We ran r²SCAN+rVV10 on K2TeSe2 (Cmc21) and found that its average QTAIM charge of K is 0.80 e, its average QTAIM charge of Te is 0.17 e and its average QTAIM charge of Se is -0.89 e.
We ran r²SCAN on TbNiGe (Pnma) and found that its average QTAIM charge of Tb is 1.53 e, its average QTAIM charge of Ni is -0.63 e and its average QTAIM charge of Ge is -0.90 e.
We ran r²SCAN+rVV10 on Tl₂BaSnSe₄ (I4̄2m) and found that its average QTAIM charge of Tl is 0.52 e, its average QTAIM charge of Ba is 1.46 e, its average QTAIM charge of Sn is 1.22 e and its average QTAIM charge of Se is -0.93 e.
When LaMo₂B₆ (Immm) is calculated with r²SCAN, the average QTAIM charge of La is 1.50 e, the average QTAIM charge of Mo is 0.91 e and the average QTAIM charge of B is -0.55 e.
When Na3Y2PaSe6 (C2/m) is calculated with r²SCAN+rVV10, the average QTAIM charge of Na is 0.86 e, the average QTAIM charge of Y is 1.90 e, the average QTAIM charge of Pa is 1.99 e and the average QTAIM charge of Se is -1.39 e.
When Ba₃AgTe₂O₉ (P3̄m1) is calculated with r²SCAN, the average QTAIM charge of Ag is 0.81 e, the average QTAIM charge of Ba is 1.62 e, the average QTAIM charge of Te is 2.96 e and the average QTAIM charge of O is -1.29 e.
When Zn₃Co₂Al₄O₁₂ (C2/m) is calculated with r²SCAN+U, the average QTAIM charge of Zn is 1.34 e, the average QTAIM charge of Co is 1.50 e, the average QTAIM charge of Al is 2.58 e and the average QTAIM charge of O is -1.45 e.
When C10H9Cl2N3Zn (P-1) is calculated with r²SCAN+rVV10, the average QTAIM charge of Zn is 1.19 e, the average QTAIM charge of C is 0.30 e, the average QTAIM charge of N is -1.36 e, the average QTAIM charge of H is 0.14 e and the average QTAIM charge of Cl is -0.68 e.
We ran r²SCAN on SrSnN₂ (I4̄2d) and found that its average QTAIM charge of Sr is 1.51 e, its average QTAIM charge of Sn is 1.91 e and its average QTAIM charge of N is -1.71 e.
We ran r²SCAN+rVV10 on CsNaGe₂Br₆ (C2/c) and found that its average QTAIM charge of Cs is 0.86 e, its average QTAIM charge of Na is 0.89 e, its average QTAIM charge of Ge is 0.91 e and its average QTAIM charge of Br is -0.60 e.
When BaRh2Si2 (Fddd) is calculated with r²SCAN, the average QTAIM charge of Ba is 1.32 e, the average QTAIM charge of Rh is -1.20 e and the average QTAIM charge of Si is 0.54 e.
When Ca₃Zn₄Si₄ (Immm) is calculated with r²SCAN, the average QTAIM charge of Ca is 1.40 e, the average QTAIM charge of Zn is -0.17 e and the average QTAIM charge of Si is -0.88 e.
We ran r²SCAN on ordered Hf₀.₅Ti₀.₅Zn (P4/mmm) and found that its average QTAIM charge of Hf is 1.04 e, its average QTAIM charge of Ti is 1.09 e and its average QTAIM charge of Zn is -1.06 e.
When SrGeN (P4/nmm) is calculated with r²SCAN, the average QTAIM charge of Sr is 1.46 e, the average QTAIM charge of Ge is 0.28 e and the average QTAIM charge of N is -1.74 e.
When Fe8N (I4/mmm) is calculated with r²SCAN, the average QTAIM charge of Fe is 0.18 e and the average QTAIM charge of N is -1.47 e.
We ran r²SCAN on Sc₃TiPt₁₂ (P4/mmm) and found that its average QTAIM charge of Sc is 1.72 e, its average QTAIM charge of Ti is 1.70 e and its average QTAIM charge of Pt is -0.57 e.
We ran r²SCAN on RhPt₂B (Pmmn) and found that its average QTAIM charge of Rh is -0.01 e, its average QTAIM charge of Pt is -0.23 e and its average QTAIM charge of B is 0.47 e.
When Ca6In2NSe (Fm-3m) is calculated with r²SCAN+rVV10, the average QTAIM charge of Ca is 1.34 e, the average QTAIM charge of In is -2.16 e, the average QTAIM charge of N is -2.09 e and the average QTAIM charge of Se is -1.63 e.
We ran r²SCAN on La₅ON₄ (Immm) and found that its average QTAIM charge of La is 1.76 e, its average QTAIM charge of O is -1.45 e and its average QTAIM charge of N is -1.83 e.
When CaPd₂Ag (P4/mmm) is calculated with r²SCAN, the average QTAIM charge of Ca is 1.33 e, the average QTAIM charge of Pd is -0.57 e and the average QTAIM charge of Ag is -0.20 e.
We ran r²SCAN+rVV10 on C₁₂H₁₁Cl₂N₅O₂ (P1̄) and found that its average QTAIM charge of C is 0.49 e, its average QTAIM charge of H is 0.13 e, its average QTAIM charge of O is -1.03 e, its average QTAIM charge of N is -0.97 e and its average QTAIM charge of Cl is -0.21 e.
We ran r²SCAN+U on Li₂CrV₃O₈ (C2/c) and found that its average QTAIM charge of Li is 0.90 e, its average QTAIM charge of Cr is 1.84 e, its average QTAIM charge of V is 2.11 e and its average QTAIM charge of O is -1.25 e.
We ran r²SCAN on Zr₂Al₄C₅ (R3̄m) and found that its average QTAIM charge of Zr is 2.03 e, its average QTAIM charge of Al is 2.37 e and its average QTAIM charge of C is -2.70 e.
We ran r²SCAN+rVV10 on Cs4La3CeTe8 (R-3m) and found that its average QTAIM charge of Cs is 0.76 e, its average QTAIM charge of La is 1.77 e, its average QTAIM charge of Ce is 1.73 e and its average QTAIM charge of Te is -1.26 e.